Simulation summary

Task: estimate the LAK on r²SCAN geometries result for an O atom (bonded to 3 In and 1 Ga at 2.02 to 2.29 Å) in amorphous InGaZnO4 (cooled at 3 K/ps) (defect-free, quenched sample 8) (remark: such values missed their lab check; a learned potential made the glass).
Answer: C_Q(¹⁷O) 2.99 MHz